Computed values

LDA run on a bilayer of α-In2Se3 (fourfold side down) on α-In2Se3 (fourfold side up) in AcBbA BcCaB stacking, at +4% biaxial strain, sites lettered from the bottom, anions in capitals (remark: not checked against measurements) finished: vertical distance between the nearest atomic planes of adjacent layers = 2.767 Å, electrostatic potential step Δφ across the slab (vacuum above minus below) = 24.9 mV, interlayer shear frequency ωS in the rigid-layer model = 15.4 cm⁻¹, rigid-layer breathing mode frequency = 24.1 cm⁻¹, V_top − V_bottom (mean electrostatic potential at each layer's atoms) = 22.4 mV
rev-vdW-DF2 run on 3R-stacked bilayer WS2 (AbA BcB), out-of-plane pressure of 0.5 GPa, stacking labeled bottom to top, anions in uppercase (remark: not checked against measurements; sensitive to the choice of valence shells) finished: vertical distance between the nearest atomic planes of adjacent layers = 2.989 Å
rev-vdW-DF2 run on 2L ZrSe2 with antiparallel AbC-AcB stacking order, out-of-plane pressure of 4 GPa, stacking labeled bottom to top, anions in uppercase (remark: not checked against measurements; sensitive to the choice of valence shells) finished: vertical distance between the nearest atomic planes of adjacent layers = 2.709 Å
optB86b-vdW run on 2L H-MoTe2 (parallel, AbA BcB), out-of-plane pressure of 4 GPa, stacking labeled bottom to top, anions in uppercase (remark: not checked against measurements; sensitive to the choice of valence shells) finished: vertical distance between the nearest atomic planes of adjacent layers = 3.050 Å